Simulation summary

Q: What does DFT-r2SCAN give for RbAu3Se2 (P-3m1)?
A: The energy of formation is -0.5 eV/atom.

Task: estimate the r²SCAN+rVV10 result for He in an interstitial position (He_{i}) in TaTe4 (P4/mcc, no. 124).
Answer: binding energy of one added He atom -0.15 eV, volume that one added He atom takes up 6.4 Å³ and change of the cell's net moment with one He atom added 0.00 μB

Task: estimate the DFT-r2SCAN result for Pt3Sn2Sb4 (Pbca, no. 61).
Answer: bulk modulus 111 GPa

Q: What does r²SCAN+D4 give for Sb4Se3 (R-3m, no. 166)?
A: The shear modulus is 19 GPa and the Young's modulus is 48 GPa.